First-principles data

Tl2CdSnS4 in No. 121, Sn-119 Mossbauer data | r2SCAN+rVV10 | Sn IS vs. CaSnO3 or SnO2 1.35 mm/s | Mössbauer quadrupole splitting of tin 0.30 mm/s | EFG tensor eigenvalue V_zz for Sn -3.62 ×10²¹ V/m² | EFG asymmetry parameter η at the Sn site 0.00
Ag2Au3Sn in No. 65, Sn-119 Mossbauer data | DFT-r2SCAN | Sn IS vs. CaSnO3 or SnO2 2.17 mm/s | Mössbauer quadrupole splitting of tin 0.22 mm/s | EFG tensor eigenvalue V_zz for Sn -2.58 ×10²¹ V/m² | EFG asymmetry parameter η at the Sn site 0.30
Ti4SnSbN2 in No. 187, Sn-119 Mossbauer data | DFT-r2SCAN | Sn IS vs. CaSnO3 or SnO2 2.05 mm/s | Mössbauer quadrupole splitting of tin 2.37 mm/s | EFG tensor eigenvalue V_zz for Sn -28.6 ×10²¹ V/m² | EFG asymmetry parameter η at the Sn site 0.00
Ca8GaSn2 in No. 12, Sn-119 Mossbauer data | DFT-r2SCAN | Sn IS vs. CaSnO3 or SnO2 1.83 mm/s | Mössbauer quadrupole splitting of tin -0.49 mm/s | EFG tensor eigenvalue V_zz for Sn 5.32 ×10²¹ V/m² | EFG asymmetry parameter η at the Sn site 0.86
Ni8SnAs2 in No. 2, Sn-119 Mossbauer data | DFT-r2SCAN | Sn IS vs. CaSnO3 or SnO2 1.40 mm/s | Mössbauer quadrupole splitting of tin -1.51 mm/s | EFG tensor eigenvalue V_zz for Sn 18.1 ×10²¹ V/m² | EFG asymmetry parameter η at the Sn site 0.19
zinc tin phosphide in No. 115, Sn-119 Mossbauer data | DFT-r2SCAN | Sn IS vs. CaSnO3 or SnO2 1.64 mm/s | Mössbauer quadrupole splitting of tin 0.05 mm/s | EFG tensor eigenvalue V_zz for Sn -0.62 ×10²¹ V/m² | EFG asymmetry parameter η at the Sn site 0.00
LaAgSnTe3 in Cmcm, 119Sn Mössbauer spectrum | r2SCAN+rVV10 | Sn IS vs. CaSnO3 or SnO2 3.75 mm/s | Mössbauer quadrupole splitting of tin 0.37 mm/s | EFG tensor eigenvalue V_zz for Sn -4.40 ×10²¹ V/m² | EFG asymmetry parameter η at the Sn site 0.28
Y8NiSn2 in C2/m, 119Sn Mössbauer spectrum | DFT-r2SCAN | Sn IS vs. CaSnO3 or SnO2 1.73 mm/s | Mössbauer quadrupole splitting of tin -0.85 mm/s | EFG tensor eigenvalue V_zz for Sn 10.2 ×10²¹ V/m² | EFG asymmetry parameter η at the Sn site 0.20
ScSnTe3 in No. 11, Sn-119 Mossbauer data | r2SCAN+rVV10 | Sn IS vs. CaSnO3 or SnO2 2.89 mm/s | Mössbauer quadrupole splitting of tin 0.34 mm/s | EFG tensor eigenvalue V_zz for Sn -4.05 ×10²¹ V/m² | EFG asymmetry parameter η at the Sn site 0.33
BaCaSn2Cl8 in No. 2, Sn-119 Mossbauer data | r2SCAN+rVV10 | Sn IS vs. CaSnO3 or SnO2 3.99 mm/s | Mössbauer quadrupole splitting of tin 0.77 mm/s | EFG tensor eigenvalue V_zz for Sn -9.25 ×10²¹ V/m² | EFG asymmetry parameter η at the Sn site 0.26
Pd8Sn2B in No. 71, Sn-119 Mossbauer data | DFT-r2SCAN | Sn IS vs. CaSnO3 or SnO2 1.48 mm/s | Mössbauer quadrupole splitting of tin 0.41 mm/s | EFG tensor eigenvalue V_zz for Sn -4.71 ×10²¹ V/m² | EFG asymmetry parameter η at the Sn site 0.60
Sc8Co2Sn in C2/m, 119Sn Mössbauer spectrum | DFT-r2SCAN | Sn IS vs. CaSnO3 or SnO2 1.62 mm/s | Mössbauer quadrupole splitting of tin -0.53 mm/s | EFG tensor eigenvalue V_zz for Sn 6.31 ×10²¹ V/m² | EFG asymmetry parameter η at the Sn site 0.31
Hf4GaSnN2 in No. 187, Sn-119 Mossbauer data | DFT-r2SCAN | Sn IS vs. CaSnO3 or SnO2 1.93 mm/s | Mössbauer quadrupole splitting of tin 1.95 mm/s | EFG tensor eigenvalue V_zz for Sn -23.6 ×10²¹ V/m² | EFG asymmetry parameter η at the Sn site 0.00
VSn2 in No. 180, Sn-119 Mossbauer data | DFT-r2SCAN | Sn IS vs. CaSnO3 or SnO2 2.09 mm/s | Mössbauer quadrupole splitting of tin 0.66 mm/s | EFG tensor eigenvalue V_zz for Sn -7.89 ×10²¹ V/m² | EFG asymmetry parameter η at the Sn site 0.11
Tl2CrSnF6 in No. 59, Sn-119 Mossbauer data | DFT-r2SCAN | Sn IS vs. CaSnO3 or SnO2 3.35 mm/s | Mössbauer quadrupole splitting of tin 1.43 mm/s | EFG tensor eigenvalue V_zz for Sn -15.3 ×10²¹ V/m² | EFG asymmetry parameter η at the Sn site 0.91
IrCuSn4 in No. 140, Sn-119 Mossbauer data | DFT-r2SCAN | Sn IS vs. CaSnO3 or SnO2 2.08 mm/s | Mössbauer quadrupole splitting of tin 0.37 mm/s | EFG tensor eigenvalue V_zz for Sn -3.93 ×10²¹ V/m² | EFG asymmetry parameter η at the Sn site 0.96
Mg2Au6Sn in C2/m, 119Sn Mössbauer spectrum | DFT-r2SCAN | Sn IS vs. CaSnO3 or SnO2 2.17 mm/s | Mössbauer quadrupole splitting of tin -0.65 mm/s | EFG tensor eigenvalue V_zz for Sn 7.50 ×10²¹ V/m² | EFG asymmetry parameter η at the Sn site 0.53
ZnNiSnF6 in P312, 119Sn Mössbauer spectrum | DFT-r2SCAN | Sn IS vs. CaSnO3 or SnO2 4.59 mm/s | Mössbauer quadrupole splitting of tin 0.17 mm/s | EFG tensor eigenvalue V_zz for Sn -2.02 ×10²¹ V/m² | EFG asymmetry parameter η at the Sn site 0.01
Sr2Pd4SnSb3 in No. 115, Sn-119 Mossbauer data | DFT-r2SCAN | Sn IS vs. CaSnO3 or SnO2 2.07 mm/s | Mössbauer quadrupole splitting of tin 1.40 mm/s | EFG tensor eigenvalue V_zz for Sn -16.9 ×10²¹ V/m² | EFG asymmetry parameter η at the Sn site 0.00
TiCuZnSn in No. 47, Sn-119 Mossbauer data | DFT-r2SCAN | Sn IS vs. CaSnO3 or SnO2 1.69 mm/s | Mössbauer quadrupole splitting of tin -1.48 mm/s | EFG tensor eigenvalue V_zz for Sn 17.7 ×10²¹ V/m² | EFG asymmetry parameter η at the Sn site 0.19
CuSn in No. 62, Sn-119 Mossbauer data | DFT-r2SCAN | Sn IS vs. CaSnO3 or SnO2 2.30 mm/s | Mössbauer quadrupole splitting of tin 0.73 mm/s | EFG tensor eigenvalue V_zz for Sn -8.82 ×10²¹ V/m² | EFG asymmetry parameter η at the Sn site 0.12
Cs3SnGe2Br9 in P-3m1, 119Sn Mössbauer spectrum | r2SCAN+rVV10 | Sn IS vs. CaSnO3 or SnO2 3.94 mm/s | Mössbauer quadrupole splitting of tin 0.01 mm/s | EFG tensor eigenvalue V_zz for Sn -0.165 ×10²¹ V/m² | EFG asymmetry parameter η at the Sn site 0.00
Pb2SnF8 in No. 12, Sn-119 Mossbauer data | DFT-r2SCAN | Sn IS vs. CaSnO3 or SnO2 -0.26 mm/s | Mössbauer quadrupole splitting of tin 0.62 mm/s | EFG tensor eigenvalue V_zz for Sn -7.50 ×10²¹ V/m² | EFG asymmetry parameter η at the Sn site 0.00
Sr2Eu2SnF10 in No. 139, Sn-119 Mossbauer data | DFT-r2SCAN | Sn IS vs. CaSnO3 or SnO2 4.62 mm/s | Mössbauer quadrupole splitting of tin 0.31 mm/s | EFG tensor eigenvalue V_zz for Sn -3.72 ×10²¹ V/m² | EFG asymmetry parameter η at the Sn site 0.00
V6AlSn in No. 200, Sn-119 Mossbauer data | DFT-r2SCAN | Sn IS vs. CaSnO3 or SnO2 1.48 mm/s | Mössbauer quadrupole splitting of tin -0.09 mm/s | EFG tensor eigenvalue V_zz for Sn 1.12 ×10²¹ V/m² | EFG asymmetry parameter η at the Sn site 0.00
HfVSn in P4/nmm, 119Sn Mössbauer spectrum | DFT-r2SCAN | Sn IS vs. CaSnO3 or SnO2 1.60 mm/s | Mössbauer quadrupole splitting of tin 0.10 mm/s | EFG tensor eigenvalue V_zz for Sn -1.26 ×10²¹ V/m² | EFG asymmetry parameter η at the Sn site 0.00
RhPdZnSn in No. 216, Sn-119 Mossbauer data | DFT-r2SCAN | Sn IS vs. CaSnO3 or SnO2 1.28 mm/s | Mössbauer quadrupole splitting of tin 0.00 mm/s
Ca2YSnN in P4/mmm, 119Sn Mössbauer spectrum | DFT-r2SCAN | Sn IS vs. CaSnO3 or SnO2 1.67 mm/s | Mössbauer quadrupole splitting of tin 0.50 mm/s | EFG tensor eigenvalue V_zz for Sn -6.04 ×10²¹ V/m² | EFG asymmetry parameter η at the Sn site 0.00
La12Zn5Sn in No. 71, Sn-119 Mossbauer data | DFT-r2SCAN | Sn IS vs. CaSnO3 or SnO2 1.83 mm/s | Mössbauer quadrupole splitting of tin 0.77 mm/s | EFG tensor eigenvalue V_zz for Sn -9.33 ×10²¹ V/m² | EFG asymmetry parameter η at the Sn site 0.03
Na2SnGeP2 in No. 156, Sn-119 Mossbauer data | r2SCAN+rVV10 | Sn IS vs. CaSnO3 or SnO2 2.16 mm/s | Mössbauer quadrupole splitting of tin 1.41 mm/s | EFG tensor eigenvalue V_zz for Sn -17.0 ×10²¹ V/m² | EFG asymmetry parameter η at the Sn site 0.00
In3Ga7Sn2 in P2/m, 119Sn Mössbauer spectrum | DFT-r2SCAN | Sn IS vs. CaSnO3 or SnO2 2.59 mm/s | Mössbauer quadrupole splitting of tin 0.31 mm/s | EFG tensor eigenvalue V_zz for Sn -3.70 ×10²¹ V/m² | EFG asymmetry parameter η at the Sn site 0.37
ScPdSn in P-62m, 119Sn Mössbauer spectrum | DFT-r2SCAN | Sn IS vs. CaSnO3 or SnO2 1.69 mm/s | Mössbauer quadrupole splitting of tin 0.96 mm/s | EFG tensor eigenvalue V_zz for Sn -10.3 ×10²¹ V/m² | EFG asymmetry parameter η at the Sn site 0.89